Calculated properties

## LuRhH6 in R-3m
DFT (r2SCAN) results
hole mass (harmonic mean over directions): 0.239 m_e
shear modulus (Hill average): 47.05 GPa
Young's modulus (Hill average): 119.4 GPa
elastic constant C11: 169.3 GPa
elastic constant C12: 44.96 GPa

## SrPb2O2Br2 in C2/m
r2SCAN+rVV10 results
remark: doubtful
hole mass (harmonic mean over directions): 3.016 m_e

## H2InI2Br3 in P1
HSE06+D3(BJ) results
remark: doubtful
hole mass (harmonic mean over directions): 1.131 m_e

## Be4Se3O in Amm2
r2SCAN-L results
hole mass (harmonic mean over directions): 0.446 m_e

## Ba2MgS2I2 in I4/mmm
DFT-PBEsol results
hole mass (harmonic mean over directions): 0.862 m_e
shear modulus (Hill average): 19.56 GPa
Young's modulus (Hill average): 49.62 GPa
elastic constant C11: 73.44 GPa
elastic constant C12: 27.78 GPa

## BeCd3Se2Te2 in Cmm2
mTASK results
remark: doubtful
hole mass (harmonic mean over directions): 0.441 m_e

## Sr3PbO4 in Amm2
r2SCAN+rVV10 results
hole mass (harmonic mean over directions): 0.309 m_e
highest zone-centre vibration of the computed cell: 292.4 cm⁻¹

## ordered PbS0.2Se0.6Te0.2 in R3m
DFT-PBEsol results
remark: doubtful: the gap is so narrow that the bands may be inverted
hole mass (harmonic mean over directions): 0.102 m_e

## RbCdAlBr6 in P312
DFT (r2SCAN) results
remark: doubtful
hole mass (harmonic mean over directions): 2.135 m_e

## Cs2Mg2CuAgSe4 in C2/m
DFT-PBEsol results
remark: doubtful
hole mass (harmonic mean over directions): 0.754 m_e

## Bi7SbO12 in P1
r2SCAN+D3(BJ) results
hole mass (harmonic mean over directions): 1.108 m_e

## BeAl2SiAs4 in I-42m
DFT (r2SCAN) results
hole mass (harmonic mean over directions): 0.269 m_e

## NaHI2 in I4/mcm
DFT (r2SCAN) results
hole mass (harmonic mean over directions): 0.647 m_e

## ordered Mg0.5Zn0.5GeAs2 in I-4
DFT (r2SCAN) results
hole mass (harmonic mean over directions): 0.137 m_e

## Li4H2O2BrCl in Pm
PBEsol+D3(BJ) results
remark: doubtful
hole mass (harmonic mean over directions): 0.626 m_e

## CsZnBiBr6 in P312
DFT (LDA) results
remark: doubtful
hole mass (harmonic mean over directions): 3.922 m_e